Computed values

formula; symmetry; system; method; result
Sc2ZrNi4Si4; Immm; -; r2SCAN; total magnetic moment per atom 0.00 μ_B/atom
PtSb32O47; P1; -; r2SCANh; calculated energy band gap 2.32 eV
Al3MoO6; R32; -; r2SCAN+U; V/N 9.3 Å^3/atom
L12 CeAl3; -; -; r2SCAN; enthalpy of formation -0.35 eV atom⁻¹
Y2Zn6Th2O6S7; P-4m2; -; HISS; "band gap calculated with HISS 3.97 eV; calculated E_g^dir − E_g (HISS) 0.03 eV"
Y2ZnF8; P21/c; -; r2SCAN; clamped-ion permittivity ε_∞ computed with the r2SCAN functional 2.47
ordered SiSe0.5S1.5; Cccm; -; HSE06; calculated energy band gap 3.15 eV
Mg16Zr7SbO32; P2/m; -; r2SCAN; "mass density 3.81 g/cm³; decomposition energy ΔE_d (compound minus competing phases) 111 meV per atom; E_coh per atom 5.94 eV atom⁻¹"
Pt3Bi2Sb; Cmcm; -; PBEsol; "shear elastic modulus 32 GPa; Young's modulus E 90 GPa"
Heusler Co2NbAl; -; (111) facet; r2SCAN; E_vac − E_F 4.55 eV
HgZnGa3As3Se2; Pca21; -; r2SCAN+rVV10; "shear elastic modulus 33 GPa; Young's modulus E 86 GPa"
La4Os2Si2SbO2Br; P4/nmm; -; r2SCAN+rVV10; enthalpy of formation -1.90 eV atom⁻¹
HfTiW2C4; P63mc; -; r2SCAN; V/N 10.7 Å^3/atom
Dy2Pt2O7; P21; -; r2SCAN; enthalpy of formation -2.11 eV atom⁻¹
Li2MgSiTe2Se2; Pc; -; r2SCAN; total magnetic moment per atom 0.00 μ_B/atom
NiCuSi; P63/mmc; -; r2SCAN; bulk modulus 193 GPa